Calculated properties

Formula  Space group  Theory  Formation energy [eV/atom]
intermetallic LaRh2IrGa4  R-3m  r2SCAN  -0.70
BaGd2Cl8  C2/m  r2SCAN+rVV10  -2.77
Ba3UZr2O9  P-3m1  r2SCAN+U  -3.58
RbNi(SO3)2  R-3  r2SCAN+U  -1.43
BaSrGe3 (barium strontium germanide)  Cmmm  r2SCAN  -0.58
LiTlIBr  P63mc  r2SCAN+rVV10  -1.13
LiBaPuO5 (lithium barium plutonium oxide)  C2/c  r2SCAN+U  -2.62
La2Ga3Si  Fmmm  r2SCAN  -0.83